crystal	symmetry	case	functional	remark	formation enthalpy [eV]
rhombohedral Sn2Ge5Si	R3m	neutral missing Si atom, 32-atom supercell, referenced to the pure elements	PET-OMat-S (machine-learned potential)	-	1.27
orthorhombic GaAl3N4	C222	neutral missing Al atom (site 2 of 2), 32-atom supercell under -2.4% (110) biaxial strain ({100} of the parent cubic lattice), pure-element chemical potentials	DFT (PBEsol)	doubtful: the cell, or its vacuum, may be too small for this result	8.77